Crystal, Method, Remark, Separated-electrode WF [eV], Work per unit area to separate the interface without relaxation [J/m2]
a-Al2O3 covered by V3Sc, r2SCAN meta-GGA, a learned potential made the glass, 3.11, 3.67
a-ZrO2 covered by Al3Co, r2SCAN meta-GGA, a learned potential made the glass, 4.12, 1.94
a-Al2O3 covered by AlBa, r2SCAN meta-GGA, a learned potential made the glass, 2.28, 1.75
a-ZrO2 covered by GaHf, r2SCAN meta-GGA, a learned potential made the glass, 3.78, 2.67